First-principles data

| Compound | Symmetry | System | Theory | Computed band gap E$_g$ [eV] |
|---|---|---|---|---|
| NaCdBr$_3$ | R-3 | - | HSE06 hybrid DFT | 4.22 |
| CsLiGeF$_6$ | P312 | - | PBE0 | 9.22 |
| Co3Au3Ag2 | Pm | - | HSE06 hybrid DFT | 0.00 |
| Ba2Ag4CuGe3 | P-4m2 | - | SCAN | 0.00 |
| hexagonal K$_3$Bi | P6$_3$/mmc | at 1 GPa | DFT (PBEsol) | 0.17 |
| Ca3Ag4In2 | C2/m | - | r2SCAN meta-GGA | 0.00 |
| MoCo$_2$Cu | I4/mmm | - | HSE06 hybrid DFT | 0.00 |
| LaPbBi$_2$ | P4/mmm | - | HSE06 hybrid DFT | 0.00 |